First-principles data

r2SCAN predicts that La3InO3 (C2/m) has a Vzz at the In nucleus of -20.2 ×10²¹ V/m², an EFG asymmetry parameter η at the In site of 0.62, a magnitude of the In quadrupole coupling constant of 376 MHz and a highest pure quadrupole resonance frequency of indium of 60.7 MHz. r2SCAN predicts that Ba3Bi2(PO4)4 (C2/c) has a Vzz at the Bi nucleus of -37.6 ×10²¹ V/m², an EFG asymmetry parameter η at the Bi site of 0.59, a magnitude of the Bi quadrupole coupling constant of 384 MHz and a highest pure quadrupole resonance frequency of bismuth of 62.2 MHz. r²SCAN+U+rVV10 predicts that CuF2·2H2O (#12) has a Vzz at the Cu nucleus of -20.9 ×10²¹ V/m², an EFG asymmetry parameter η at the Cu site of 0.09, a magnitude of the Cu quadrupole coupling constant of 111 MHz, a highest pure quadrupole resonance frequency of copper of 55.6 MHz, a Vzz at the O nucleus of -15.7 ×10²¹ V/m² and an EFG asymmetry parameter η at the O site of 0.44. r2SCAN predicts that AlCrY2C (#123) has a Vzz at the Al nucleus of -0.69 ×10²¹ V/m², an EFG asymmetry parameter η at the Al site of 0.00, a magnitude of the Al quadrupole coupling constant of 2.45 MHz, a highest pure quadrupole resonance frequency of aluminum of 0.734 MHz, a Vzz at the C nucleus of -2.77 ×10²¹ V/m² and an EFG asymmetry parameter η at the C site of 0.00. r²SCAN+rVV10 predicts that InCdPS (#160) has a Vzz at the P nucleus of -1.54 ×10²¹ V/m², an EFG asymmetry parameter η at the P site of 0.00, a Vzz at the S nucleus of 2.47 ×10²¹ V/m², an EFG asymmetry parameter η at the S site of 0.00, a magnitude of the S quadrupole coupling constant of 4.14 MHz and a highest pure quadrupole resonance frequency of sulfur of 2.07 MHz. r2SCAN predicts that ZnTeO4 (#15) has a Vzz at the Zn nucleus of 6.02 ×10²¹ V/m², an EFG asymmetry parameter η at the Zn site of 0.89, a magnitude of the Zn quadrupole coupling constant of 17.8 MHz, a highest pure quadrupole resonance frequency of zinc of 4.78 MHz, a Vzz at the Te nucleus of -5.03 ×10²¹ V/m² and an EFG asymmetry parameter η at the Te site of 0.66. r²SCAN+rVV10 gives KCs2P (#194) a Vzz at the Cs nucleus of -5.37 ×10²¹ V/m², an EFG asymmetry parameter η at the Cs site of 0.00, a magnitude of the Cs quadrupole coupling constant of 0.446 MHz, a highest pure quadrupole resonance frequency of cesium of 0.095 MHz, a Vzz at the K nucleus of 4.68 ×10²¹ V/m² and an EFG asymmetry parameter η at the K site of 0.00. r2SCAN predicts that PdMo5Ta6 (#71) has a Vzz at the Pd nucleus of 1.79 ×10²¹ V/m², an EFG asymmetry parameter η at the Pd site of 0.48, a magnitude of the Pd quadrupole coupling constant of 28.5 MHz and a highest pure quadrupole resonance frequency of palladium of 8.21 MHz. r2SCAN predicts that ZnCu2La (#194) has a Vzz at the La nucleus of -4.97 ×10²¹ V/m², an EFG asymmetry parameter η at the La site of 0.00, a magnitude of the La quadrupole coupling constant of 24.7 MHz, a highest pure quadrupole resonance frequency of lanthanum of 5.30 MHz, a Vzz at the Cu nucleus of 7.57 ×10²¹ V/m² and an EFG asymmetry parameter η at the Cu site of 0.00. r²SCAN+rVV10 gives SnTl8O6 (#148) a Vzz at the Sn nucleus of -4.35 ×10²¹ V/m², an EFG asymmetry parameter η at the Sn site of 0.00, a Vzz at the O nucleus of 3.18 ×10²¹ V/m², an EFG asymmetry parameter η at the O site of 0.65, a magnitude of the O quadrupole coupling constant of 1.97 MHz and a highest pure quadrupole resonance frequency of oxygen of 0.552 MHz. r2SCAN predicts that Cu2FeSnSe4 (I-42m) has a Vzz at the Cu nucleus of -0.74 ×10²¹ V/m², an EFG asymmetry parameter η at the Cu site of 0.11, a magnitude of the Cu quadrupole coupling constant of 3.92 MHz, a highest pure quadrupole resonance frequency of copper of 1.96 MHz, a Vzz at the Fe nucleus of -12.8 ×10²¹ V/m² and an EFG asymmetry parameter η at the Fe site of 0.03. r2SCAN predicts that Zn9Ni6YCa2 (#191) has a Vzz at the Ni nucleus of 3.09 ×10²¹ V/m², an EFG asymmetry parameter η at the Ni site of 0.14, a magnitude of the Ni quadrupole coupling constant of 12.1 MHz and a highest pure quadrupole resonance frequency of nickel of 6.07 MHz. r²SCAN+U+rVV10 gives KFe3Cl12 (R3c) a Vzz at the K nucleus of 0.02 ×10²¹ V/m², a Vzz at the Fe nucleus of -2.09 ×10²¹ V/m² and an EFG asymmetry parameter η at the Fe site of 0.81. r2SCAN predicts that Pd4ScY3 (#47) has a Vzz at the Sc nucleus of -0.88 ×10²¹ V/m², an EFG asymmetry parameter η at the Sc site of 0.97, a magnitude of the Sc quadrupole coupling constant of 4.71 MHz and a highest pure quadrupole resonance frequency of scandium of 0.907 MHz. r²SCAN+U+rVV10 gives Fe2SnBr8 (C2/m) a Vzz at the Fe nucleus of -3.51 ×10²¹ V/m², an EFG asymmetry parameter η at the Fe site of 0.53, a Vzz at the Sn nucleus of -2.41 ×10²¹ V/m² and an EFG asymmetry parameter η at the Sn site of 0.61. r²SCAN+U gives Ni6LiO6F (#139) a Vzz at the Li nucleus of -0.199 ×10²¹ V/m², an EFG asymmetry parameter η at the Li site of 0.00, a magnitude of the Li quadrupole coupling constant of 0.193 MHz, a highest pure quadrupole resonance frequency of lithium of 0.096 MHz, a Vzz at the F nucleus of 5.40 ×10²¹ V/m² and an EFG asymmetry parameter η at the F site of 0.01. r2SCAN predicts that Hg3PdCs (#221) has a Vzz at the Cs nucleus of 0.00 ×10²¹ V/m² and a Vzz at the Pd nucleus of 0.00 ×10²¹ V/m². r²SCAN+rVV10 predicts that Pd3CaBa2Sb4 (#115) has a Vzz at the Ba nucleus of 5.41 ×10²¹ V/m², an EFG asymmetry parameter η at the Ba site of 0.02, a magnitude of the Ba quadrupole coupling constant of 30.9 MHz, a highest pure quadrupole resonance frequency of barium of 15.4 MHz, a Vzz at the Ca nucleus of -0.09 ×10²¹ V/m² and an EFG asymmetry parameter η at the Ca site of 0.00. r²SCAN+rVV10 predicts that PaCuTlSe3 (#63) has a Vzz at the Tl nucleus of 3.31 ×10²¹ V/m², an EFG asymmetry parameter η at the Tl site of 0.02, a Vzz at the Cu nucleus of 0.33 ×10²¹ V/m², an EFG asymmetry parameter η at the Cu site of 0.70, a magnitude of the Cu quadrupole coupling constant of 1.77 MHz and a highest pure quadrupole resonance frequency of copper of 0.956 MHz. r2SCAN gives AlAs3O9 (#9) a Vzz at the Al nucleus of 0.32 ×10²¹ V/m², an EFG asymmetry parameter η at the Al site of 0.83, a magnitude of the Al quadrupole coupling constant of 1.12 MHz and a highest pure quadrupole resonance frequency of aluminum of 0.305 MHz. r2SCAN predicts that KGdTa2O7 (P4/mmm) has a Vzz at the K nucleus of 0.99 ×10²¹ V/m², an EFG asymmetry parameter η at the K site of 0.00, a magnitude of the K quadrupole coupling constant of 1.44 MHz, a highest pure quadrupole resonance frequency of potassium of 0.722 MHz, a Vzz at the Gd nucleus of 4.59 ×10²¹ V/m² and an EFG asymmetry parameter η at the Gd site of 0.00. r2SCAN predicts that Ga2WHf2 (#127) has a Vzz at the Ga nucleus of -3.92 ×10²¹ V/m², an EFG asymmetry parameter η at the Ga site of 0.62, a magnitude of the Ga quadrupole coupling constant of 16.2 MHz and a highest pure quadrupole resonance frequency of gallium of 8.61 MHz. r2SCAN predicts that Al3Ga2Sr2 (#12) has a Vzz at the Sr nucleus of 1.02 ×10²¹ V/m², an EFG asymmetry parameter η at the Sr site of 0.90, a magnitude of the Sr quadrupole coupling constant of 7.55 MHz, a highest pure quadrupole resonance frequency of strontium of 1.17 MHz, a Vzz at the Ga nucleus of 8.26 ×10²¹ V/m² and an EFG asymmetry parameter η at the Ga site of 0.04. r²SCAN+rVV10 gives NbRb2OCl5 (#107) a Vzz at the Rb nucleus of -2.38 ×10²¹ V/m², an EFG asymmetry parameter η at the Rb site of 0.83, a magnitude of the Rb quadrupole coupling constant of 7.70 MHz, a highest pure quadrupole resonance frequency of rubidium of 4.26 MHz, a Vzz at the Nb nucleus of -13.8 ×10²¹ V/m² and an EFG asymmetry parameter η at the Nb site of 0.00. r2SCAN gives Ta2CaBaO7 (#71) a Vzz at the Ba nucleus of -14.0 ×10²¹ V/m², an EFG asymmetry parameter η at the Ba site of 0.40, a magnitude of the Ba quadrupole coupling constant of 80.1 MHz, a highest pure quadrupole resonance frequency of barium of 41.1 MHz, a Vzz at the Ta nucleus of -18.7 ×10²¹ V/m² and an EFG asymmetry parameter η at the Ta site of 0.36. r2SCAN gives Ni2Ca3Ge8 (#65) a Vzz at the Ni nucleus of -2.98 ×10²¹ V/m², an EFG asymmetry parameter η at the Ni site of 0.48, a magnitude of the Ni quadrupole coupling constant of 11.7 MHz and a highest pure quadrupole resonance frequency of nickel of 6.05 MHz. r2SCAN gives Na3B6O10Br (#62) a Vzz at the Br nucleus of -6.93 ×10²¹ V/m², an EFG asymmetry parameter η at the Br site of 0.28, a magnitude of the Br quadrupole coupling constant of 51.7 MHz and a highest pure quadrupole resonance frequency of bromine of 26.2 MHz. r²SCAN+rVV10 predicts that Cs2Tl2CaCl6 (C2/m) has a Vzz at the Ca nucleus of -0.15 ×10²¹ V/m², an EFG asymmetry parameter η at the Ca site of 0.45, a magnitude of the Ca quadrupole coupling constant of 0.148 MHz and a highest pure quadrupole resonance frequency of calcium of 0.031 MHz. r2SCAN gives SnGa5Zn (#123) a Vzz at the Zn nucleus of -0.63 ×10²¹ V/m², an EFG asymmetry parameter η at the Zn site of 0.00, a magnitude of the Zn quadrupole coupling constant of 1.86 MHz, a highest pure quadrupole resonance frequency of zinc of 0.557 MHz, a Vzz at the Sn nucleus of -2.23 ×10²¹ V/m² and an EFG asymmetry parameter η at the Sn site of 0.00. r2SCAN predicts that Ir2MgSi2 (#139) has a Vzz at the Mg nucleus of -0.72 ×10²¹ V/m², an EFG asymmetry parameter η at the Mg site of 0.00, a magnitude of the Mg quadrupole coupling constant of 3.47 MHz, a highest pure quadrupole resonance frequency of magnesium of 1.04 MHz, a Vzz at the Si nucleus of -1.86 ×10²¹ V/m² and an EFG asymmetry parameter η at the Si site of 0.00. r2SCAN gives Al2Cu4TiSc (#141) a Vzz at the Sc nucleus of 0.18 ×10²¹ V/m², an EFG asymmetry parameter η at the Sc site of 0.00, a magnitude of the Sc quadrupole coupling constant of 0.956 MHz, a highest pure quadrupole resonance frequency of scandium of 0.205 MHz, a Vzz at the Ti nucleus of -0.18 ×10²¹ V/m² and an EFG asymmetry parameter η at the Ti site of 0.00. r2SCAN gives Ni2BaP4 (#139) a Vzz at the Ba nucleus of -6.51 ×10²¹ V/m², an EFG asymmetry parameter η at the Ba site of 0.00, a magnitude of the Ba quadrupole coupling constant of 37.1 MHz, a highest pure quadrupole resonance frequency of barium of 18.6 MHz, a Vzz at the Ni nucleus of -0.09 ×10²¹ V/m² and an EFG asymmetry parameter η at the Ni site of 0.00.